| formula | symmetry | system | lab value | method | remark | formation energy from the elements [eV atom⁻¹] |
|---|---|---|---|---|---|---|
| Sc6SiSe5 | C2/m, monoclinic | - | - | r2SCAN | - | -1.72 |
| SnCuSb | P3m1, trigonal | - | - | HSE06 | doubtful: it includes the strain energy of another functional's geometry | 0.11 |
| RuHf6S | P-1, triclinic | - | - | HSE06 | doubtful: it includes the strain energy of another functional's geometry | -0.48 |
| Mn4Ni3Co | Im-3m, cubic | - | - | rMS-RPBEl | doubtful: it includes the strain energy of another functional's geometry | -0.22 |
| Mo3WS3Te5 | Pm, monoclinic | - | - | rVV10 | - | -0.40 |
| Sn5Se7 | C2/m, monoclinic | - | - | r2SCAN | - | -0.41 |
| Ga6InN4Sb3 | Cm, monoclinic | - | - | PET-OMat-S (machine-learned potential) | - | 0.00 |
| LaRhNiSi2 | P4/nmm | - | - | HSE06 | doubtful: it includes the strain energy of another functional's geometry | -1.07 |
| Ti2ZrHf2S10 | C2/m, monoclinic | 2D slab, 1-layer-thick film | - | rev-vdW-DF2 | - | -1.53 |
| TaAu3S4 | P-43m, cubic | - | - | rSCAN | doubtful: it includes the strain energy of another functional's geometry | -0.41 |
| Li9Si2Ge | Immm, orthorhombic | - | - | PBEsol | - | -0.25 |
| Ga8S8TeSe3 | Pmm2, orthorhombic | - | - | r2SCAN | - | -0.76 |
| corundum-type In2O3 | - | - | formation enthalpy = -925.92 kJ/mol (α, 298 K) | SevenNet-l3i5 (machine-learned potential) | - | -1.56 |
| Ni3Ti3Ge2Si | P-62m, hexagonal | - | - | HSE06 | doubtful: it includes the strain energy of another functional's geometry | -0.74 |
| Li5Cu | Amm2 | - | - | AM05 | doubtful: it includes the strain energy of another functional's geometry | 0.07 |
| GaCoY | P-62m, hexagonal | - | - | PBEsol | - | -0.47 |